{"formula": "MnP-type WP", "case": "+3% (001) biaxial strain", "xc": "DFT (r2SCAN)", "softest optical mode frequency at q = 0 (negative if unstable) [cm-1]": 120.8}
{"formula": "Bi2Se5", "sg": "C2/m", "xc": "GFN1-xTB (tight binding)", "softest optical mode frequency at q = 0 (negative if unstable) [cm-1]": -51.92}
{"formula": "Ga2Al2P3N", "sg": "P3m1, No. 156", "xc": "DFT (r2SCAN)", "softest optical mode frequency at q = 0 (negative if unstable) [cm-1]": 69.53}
{"formula": "Ga4NP2Bi", "sg": "Pmm2, No. 25", "xc": "hybrid DFT (HSE06)", "softest optical mode frequency at q = 0 (negative if unstable) [cm-1]": 45.12}
{"formula": "Mn2FeNi", "sg": "Pmm2, No. 25", "case": "under 2 GPa pressure", "xc": "DFT (r2SCAN)", "softest optical mode frequency at q = 0 (negative if unstable) [cm-1]": 147.1}
{"formula": "Y3Fe2Zn", "sg": "P4/mmm, No. 123", "xc": "HISS", "remark": "doubtful", "softest optical mode frequency at q = 0 (negative if unstable) [cm-1]": 79.09}
{"formula": "Pt3Al", "sg": "Pm-3m, No. 221", "case": "-0.8% (110) biaxial strain", "xc": "hybrid DFT (HSE06)", "softest optical mode frequency at q = 0 (negative if unstable) [cm-1]": 103.0}
{"formula": "BaCa3O4", "sg": "P4/mmm, No. 123", "xc": "DFT (PBEsol)", "softest optical mode frequency at q = 0 (negative if unstable) [cm-1]": -222.5, "mean clamped-ion dielectric constant": 3.988, "directionally averaged long-wavelength refractive index": 1.997}
{"formula": "Au2Ag2SnSb", "sg": "I4mm, No. 107", "xc": "SevenNet-l3i5 (machine-learned potential)", "softest optical mode frequency at q = 0 (negative if unstable) [cm-1]": 34.46}
{"formula": "Mg4AlNbO8", "sg": "F-43m", "xc": "DFT (r2SCAN)", "softest optical mode frequency at q = 0 (negative if unstable) [cm-1]": 172.8, "lattice thermal conductivity at 300 K, averaged over x, y and z [W m⁻¹ K⁻¹]": 15.09, "average κ_L at 300 K (isotopically pure) [W m⁻¹ K⁻¹]": 15.30}
{"formula": "CaHfF6", "sg": "Fm-3m", "xc": "DFT (r2SCAN)", "softest optical mode frequency at q = 0 (negative if unstable) [cm-1]": 18.50, "mean clamped-ion dielectric constant": 1.875, "directionally averaged long-wavelength refractive index": 1.369, "double refraction (n_e − n_o)": 0.000}
{"formula": "NaMgAuF6", "sg": "P312, No. 149", "xc": "vdW-DF-C09", "remark": "doubtful: the cells may be in different spin or electronic states, so their differences needn't come from the stated change", "softest optical mode frequency at q = 0 (negative if unstable) [cm-1]": -70.64}
{"formula": "4H-SiC", "case": "under 10 GPa pressure", "xc": "DFT (r2SCAN)", "softest optical mode frequency at q = 0 (negative if unstable) [cm-1]": 200.6, "lattice thermal conductivity at 300 K, averaged over x, y and z [W m⁻¹ K⁻¹]": 542.8, "lattice thermal conductivity perpendicular to the c axis at 300 K [W m⁻¹ K⁻¹]": 580.4, "c-axis lattice thermal conductivity at 300 K [W m⁻¹ K⁻¹]": 467.6, "average κ_L at 300 K (isotopically pure) [W m⁻¹ K⁻¹]": 627.6, "observed": "SiC (4H, P63mc): thermal conductivity = 480 W/(m K) (single crystal, 5e+15 carriers per cm³, in the basal plane, 298 K, n-type, steady-state temperature difference); SiC (4H, P63mc) at ambient pressure: thermal conductivity = 4.9 W/(cm K) (298 K, high purity), thermal conductivity = 324 W/(m K) (single crystal, along c, 300 K, semi-insulating)"}
{"formula": "Ag7Si", "sg": "Fm-3m, No. 225", "xc": "DFT (PBEsol)", "softest optical mode frequency at q = 0 (negative if unstable) [cm-1]": 19.56}
{"formula": "BaCu2GeSe4", "sg": "I222", "case": "+1.5% biaxial strain in the (001) plane", "xc": "DFT (r2SCAN)", "softest optical mode frequency at q = 0 (negative if unstable) [cm-1]": 11.38}
{"formula": "TeO3", "sg": "R-3c", "case": "at 2 GPa", "xc": "DFT (r2SCAN)", "softest optical mode frequency at q = 0 (negative if unstable) [cm-1]": 230.7, "lattice thermal conductivity at 300 K, averaged over x, y and z [W m⁻¹ K⁻¹]": 64.82, "lattice thermal conductivity perpendicular to the c axis at 300 K [W m⁻¹ K⁻¹]": 54.88, "c-axis lattice thermal conductivity at 300 K [W m⁻¹ K⁻¹]": 84.70, "average κ_L at 300 K (isotopically pure) [W m⁻¹ K⁻¹]": 67.44}